{"compound": "regular O atom near the a-HfO2/a-InGa3Zn2O8 interface", "system": "1.0 Å into the amorphous HfO2 from interface 1, total charge +1, reaction: O-H → H on another O, sought towards the channel's middle", "method": "HISS + transition-state theory with a kT/h prefactor", "remark": "one path at one site in one model; not checked against measurements", "decadic logarithm of the ZPVE-corrected rate constant of the reverse reaction in s⁻¹ at 125 °C": 9.3, "decadic logarithm of the ZPVE-corrected rate constant of the reverse reaction in s⁻¹ at 400 °C": 11.0}
{"compound": "regular O atom near the interface of amorphous Al2O3 on β-Ga2O3(-201)", "system": "2.6 Å into the amorphous Al2O3 from interface 2, total charge +1, reaction: O-H → H on another O, sought towards the channel's middle", "method": "HISS + transition-state theory with a kT/h prefactor", "remark": "one path at one site in one model; the products have a lower arrangement; not checked against measurements", "decadic logarithm of the ZPVE-corrected rate constant of the reverse reaction in s⁻¹ at 125 °C": 4.0, "decadic logarithm of the ZPVE-corrected rate constant of the reverse reaction in s⁻¹ at 400 °C": 7.9}
{"compound": "O vacancy near the amorphous HfO2/amorphous In2O3 interface", "system": "6.5 Å into the amorphous In2O3 from interface 1, total charge 0, reaction: the O vacancy + H2 → 2 H on its cations", "method": "RPBE + transition-state theory with a kT/h prefactor", "remark": "one path at one site in one model; more than one step, with one saddle converged; not checked against measurements", "decadic logarithm of the ZPVE-corrected rate constant of the reverse reaction in s⁻¹ at 125 °C": 6.8, "decadic logarithm of the ZPVE-corrected rate constant of the reverse reaction in s⁻¹ at 400 °C": 9.5}
{"compound": "O vacancy near the amorphous Al2O3/amorphous InGa3Zn2O8 interface", "system": "1.7 Å into the amorphous InGa3Zn2O8 from interface 2, total charge +2, reaction: H in the O vacancy + H on a nearby anion → the vacancy + H2", "method": "r2SCAN + transition-state theory with a kT/h prefactor", "remark": "one path at one site in one model; may include a change elsewhere in the stack; not checked against measurements", "decadic logarithm of the ZPVE-corrected rate constant of the reverse reaction in s⁻¹ at 125 °C": 0.6, "decadic logarithm of the ZPVE-corrected rate constant of the reverse reaction in s⁻¹ at 400 °C": 5.8}
{"compound": "near-interface Si dangling bond with two O and one Si back-bonds at SiO2 on Si(110)", "system": "1.4 Å into the amorphous SiO2 from interface 1, total charge 0, reaction: Si• + H2O → Si-OH + H", "method": "r2SCAN+rVV10 + transition-state theory with a kT/h prefactor", "remark": "one path at one site in one model; the released atom ends up bonded, not free; an end point may not be fully relaxed; more than one step, with one saddle converged; not checked against measurements", "decadic logarithm of the ZPVE-corrected rate constant of the reverse reaction in s⁻¹ at 125 °C": 0.2, "decadic logarithm of the ZPVE-corrected rate constant of the reverse reaction in s⁻¹ at 400 °C": 5.6}
{"compound": "a regular O atom near the interface of amorphous Al2O3 on bixbyite In2O3(001)", "system": "0.0 Å into the amorphous Al2O3 from interface 2, total charge +1, reaction: O-H → H on another O, sought towards the channel's middle", "method": "HISS + transition-state theory with a kT/h prefactor", "remark": "one path at one site in one model; the products have a lower arrangement; not checked against measurements", "decadic logarithm of the ZPVE-corrected rate constant of the reverse reaction in s⁻¹ at 125 °C": 2.5, "decadic logarithm of the ZPVE-corrected rate constant of the reverse reaction in s⁻¹ at 400 °C": 7.0}
{"compound": "a regular Ge-O bond near the interface of GeO2 on Ge(001)", "system": "1.4 Å into the amorphous GeO2 from interface 1, total charge 0, reaction: Ge-O + HF → Ge-F + H-O", "method": "RPBE + transition-state theory with a kT/h prefactor", "remark": "one path at one site in one model; may include a change elsewhere in the stack; the bonds that change differ from those named; more than one step, with one saddle converged; not checked against measurements", "decadic logarithm of the ZPVE-corrected rate constant of the reverse reaction in s⁻¹ at 125 °C": 7.8, "decadic logarithm of the ZPVE-corrected rate constant of the reverse reaction in s⁻¹ at 400 °C": 10.1}
{"compound": "O vacancy close to the SiO2/GaN interface for the two polar orientations of GaN", "system": "1.2 Å into the amorphous SiO2 from interface 1, the Ga face, (0001), of GaN against SiO2, total charge +1, reaction: H in the O vacancy → the vacancy + H on a nearby anion", "method": "HSE06 + transition-state theory with a kT/h prefactor", "remark": "one path at one site in one model; the products have a lower arrangement; not checked against measurements", "decadic logarithm of the ZPVE-corrected rate constant of the reverse reaction in s⁻¹ at 125 °C": -3.8, "decadic logarithm of the ZPVE-corrected rate constant of the reverse reaction in s⁻¹ at 400 °C": 3.2}
{"compound": "regular O atom near the a-HfO2/a-In3GaZn2O8 interface", "system": "2.1 Å into the amorphous HfO2 from interface 2, total charge +1, reaction: O-H → H on another O, sought towards the channel's middle", "method": "HISS + transition-state theory with a kT/h prefactor", "remark": "one path at one site in one model; not checked against measurements", "decadic logarithm of the ZPVE-corrected rate constant of the reverse reaction in s⁻¹ at 125 °C": 7.1, "decadic logarithm of the ZPVE-corrected rate constant of the reverse reaction in s⁻¹ at 400 °C": 9.7}
{"compound": "a regular As-As bond near the interface of Al2O3 on As-terminated In0.5Ga0.5As(001)", "system": "1.2 Å into the In0.5Ga0.5As from interface 1, the upper As-terminated (001) face of In0.5Ga0.5As against Al2O3, total charge +1, reaction: among the atoms of As-H-As, a step that breaks As-As and As-H and forms As-As, O-H and Al-O", "method": "HISS + transition-state theory with a kT/h prefactor", "remark": "one path at one site in one model; a more direct path may be much lower; more than one step, with one saddle converged; the products have a lower arrangement; not checked against measurements", "decadic logarithm of the ZPVE-corrected rate constant of the reverse reaction in s⁻¹ at 125 °C": 9.7, "decadic logarithm of the ZPVE-corrected rate constant of the reverse reaction in s⁻¹ at 400 °C": 11.3}
{"compound": "O vacancy near the interface of SiO2 on a Si0.75Ge0.25(001) layer strained to the Si lattice", "system": "2.0 Å into the amorphous SiO2 from interface 1, total charge 0, reaction: Si-Si + H2 → Si-H + H-Si", "method": "RPBE + transition-state theory with a kT/h prefactor", "remark": "one path at one site in one model; may include a change elsewhere in the stack; not checked against measurements", "decadic logarithm of the ZPVE-corrected rate constant of the reverse reaction in s⁻¹ at 125 °C": -12.8, "decadic logarithm of the ZPVE-corrected rate constant of the reverse reaction in s⁻¹ at 400 °C": -2.1}
{"compound": "O vacancy near the amorphous Al2O3/amorphous InGaZn4O7 interface", "system": "2.2 Å into the amorphous InGaZn4O7 from interface 1, total charge +2, reaction: H in the O vacancy + H on a nearby anion → the vacancy + H2", "method": "HISS + transition-state theory with a kT/h prefactor", "remark": "one path at one site in one model; not checked against measurements", "decadic logarithm of the ZPVE-corrected rate constant of the reverse reaction in s⁻¹ at 125 °C": 7.9, "decadic logarithm of the ZPVE-corrected rate constant of the reverse reaction in s⁻¹ at 400 °C": 10.2}
{"compound": "threefold-coordinated N with a dangling bond (bonded to two Si and one Ga) near Si3N4/Al0.25Ga0.75N interfaces on polar Al0.25Ga0.75N faces", "system": "1.5 Å into the amorphous Si3N4 from interface 1, the metal face, (0001), of Al0.25Ga0.75N against Si3N4, total charge 0, reaction: N• + H2 → N-H + H", "method": "HISS + transition-state theory with a kT/h prefactor", "remark": "one path at one site in one model; the bonds that change differ from those named; the released atom ends up bonded, not free; more than one step, with one saddle converged; not checked against measurements", "decadic logarithm of the ZPVE-corrected rate constant of the reverse reaction in s⁻¹ at 125 °C": -19.8, "decadic logarithm of the ZPVE-corrected rate constant of the reverse reaction in s⁻¹ at 400 °C": -6.2}
{"compound": "O_3≡Si• defect near the interface of SiO2 on the polar faces of 4H-SiC", "system": "4.6 Å into the amorphous SiO2 from interface 1, the Si face, (0001), of 4H-SiC against SiO2, total charge 0, reaction: Si-H + HCl → Si-Cl + H2", "method": "HSE06 + transition-state theory with a kT/h prefactor", "remark": "one path at one site in one model; an end point may not be fully relaxed; the products have a lower arrangement; not checked against measurements", "decadic logarithm of the ZPVE-corrected rate constant of the reverse reaction in s⁻¹ at 125 °C": -16.3, "decadic logarithm of the ZPVE-corrected rate constant of the reverse reaction in s⁻¹ at 400 °C": -4.1}
{"compound": "near-interface Ga dangling bond backed by three N, Al2O3 on Al0.25Ga0.75N(0001)", "system": "0.9 Å into the Al0.25Ga0.75N from interface 1, the Ga face, (0001), of Al0.25Ga0.75N against Al2O3, total charge 0, reaction: Ga-H + H2O → Ga-OH + H2", "method": "HISS + transition-state theory with a kT/h prefactor", "remark": "one path at one site in one model; the products have a lower arrangement; not checked against measurements", "decadic logarithm of the ZPVE-corrected rate constant of the reverse reaction in s⁻¹ at 125 °C": 2.0, "decadic logarithm of the ZPVE-corrected rate constant of the reverse reaction in s⁻¹ at 400 °C": 6.7}
{"compound": "threefold-coordinated N with a dangling bond (bonded to two Ga and one Al) near SiO2/Al0.25Ga0.75N interfaces on polar Al0.25Ga0.75N faces", "system": "0.8 Å into the Al0.25Ga0.75N from interface 2, the N face, (000-1), of Al0.25Ga0.75N against SiO2, total charge 0, reaction: N• + H2 → N-H + H", "method": "LC-ωPBE + transition-state theory with a kT/h prefactor", "remark": "one path at one site in one model; not checked against measurements", "decadic logarithm of the ZPVE-corrected rate constant of the reverse reaction in s⁻¹ at 125 °C": 2.0, "decadic logarithm of the ZPVE-corrected rate constant of the reverse reaction in s⁻¹ at 400 °C": 6.7}